First-principles data

(cyclopentadienyl)tris(dimethylamido)hafnium adsorbed on Ru(0001), with a quarter layer of O in hcp hollows (2×2) (1.01 nm² cell) was studied in r2SCAN+rVV10 (remark: crowded by its periodic images; the adsorbed molecule has a nearly broken bond), where its adsorption-induced change in cell dipole moment, positive with the positive end outward equals 0.75 e Å, its work function change upon adsorption equals -1.35 eV, its ZPE correction to the adsorption energy equals 0.19 eV and its entropy change on adsorption (harmonic approximation, 250 °C, 1 bar) equals -304 J/(mol K). Within transition-state theory on r2SCAN+rVV10, tricarbonyl(trimethylenemethane)ruthenium adsorbed on a full inhibitor layer of phenylphosphonic acid (bound by PhPO3H2 + OH* → PC6H6O3* + H2O; 3.4 per nm²) on amorphous SiO2 with 4.1×10¹⁴ OH/cm² (1.45 nm² cell) (remark: not checked against measurements; one patch of a glass that a learned potential made; the slab has a lower form; with estimated vibrations) is found to have an Arrhenius parameter Ea of molecular desorption at 250 °C of 0.47 eV, a log10 of the desorption prefactor of the molecularly adsorbed species in s⁻¹ at 250 °C of 17.6, a log10(k_des/s⁻¹) for molecular desorption at 150 °C of 11.9 and a log10(k_des/s⁻¹) for molecular desorption at 250 °C of 13.0. The reaction MoO2Cl2 → MoOCl2* + O* at a full inhibitor layer of butanethiol (bound by BuSH → C4H9S* + ½ H2; 6.1 per nm²) on clean (110) facet of W (1.48 nm² cell) was studied in r2SCAN+rVV10 (remark: the inhibitors move aside, over an unknown barrier), where its Bader atomic charge of the Mo atom taking part in the reaction, at the transition state equals 1.19 e and its Bader atomic charge of the O atom taking part in the reaction, at the transition state equals -1.14 e. The reaction C2H2N3* + H2O → triazole + OH* at a full inhibitor layer of 1,2,4-triazole (bound by triazole + NH2* → C2H2N3* + NH3; 3.4 per nm²) on a-Si3N4 surface bearing 4.3 NH2 groups and 4.3 NH groups per nm² (1.16 nm² cell, gas at 10 Pa) was studied in transition-state theory on r2SCAN+rVV10 (remark: this method missed its lab check on layers' densities and losses; a higher saddle may lie on the way; a lower path may exist; its edge-sharing tetrahedra may be unusually reactive; one patch of a glass that a learned potential made; the slab has a lower form), where its Arrhenius activation energy Ea with the adsorbed state as initial state, T = 250 °C equals 2.23 eV, its log10(A / s⁻¹) for the reaction from the adsorbed state at 250 °C equals 12.0, its lg(k/s⁻¹) for the reaction starting from the adsorbed state, 250 °C equals -9.5, its log10 of the backward rate constant (s⁻¹) at 250 °C equals -15.0 and its log10 of the probability of reaction per gas-surface collision at 250 °C equals -19.4.